Formula; Symmetry; Functional; Calculated E_gap [eV]
rhombohedral KClF6; #148; LDA; 3.36
cubic NaSr4B3N6; #229; HSE06; 3.03